Calculated properties

crystal	case	functional	remark	¹⁷O quadrupole coupling constant (C_Q) [MHz]
a-InGaZnO4 obtained at a quenching rate of 3 K ps⁻¹	O atom (bonded to 1 In and 2 Ga; 3.07 Å from the defect) at an O vacancy holding one H (charge +1; as H on metal; the missing O was bonded to 1 Ga and 2 Zn; nearest metals Ga at 1.5 Å, Zn at 2.0 Å, Zn at 2.6 Å, Ga at 2.9 Å and Ga at 2.9 Å)	HSE06 on r²SCAN geometries	such values missed their lab check; a learned potential made the glass; includes a lasting rearrangement of the glass	6.08